HF on α-cristobalite SiO2(101) with 4.9 Si-CH3/nm², molecularly adsorbed at 0.61 per nm² by HSE06-D3//r²SCAN+rVV10 (remark: not checked against measurements) -> E_ads (negative for stable adsorption) -0.38 eV
TiCl4 on AlN(0001) with the top Al atoms 75% NH2- and 25% NH3-covered, molecularly adsorbed at 1.00 per nm² by r²SCAN+rVV10 (remark: not checked against measurements; the slab has an unscreened polarization field) -> E_ads (negative for stable adsorption) -0.46 eV
AlH(CH3)2 adsorbed on the Cl-precovered (7.5 nm⁻²), Al/Ni-terminated NiAl(110) surface, 0.94 nm² surface supercell by RPBE//rev-vdW-DF2 (remark: the same calculation in rev-vdW-DF2 missed its lab check on clean surfaces; the layer rearranges into a higher form than its reference, and a lower one may exist) -> adsorption energy (negative values indicate binding) -0.47 eV, change in adsorption energy relative to the clean surface (positive = weaker binding) 0.60 eV
NH3/IrAl(110) with mixed Al/Ir termination by rev-vdW-DF2 (remark: this method missed its lab check) -> adsorption energy (negative values indicate binding) -0.94 eV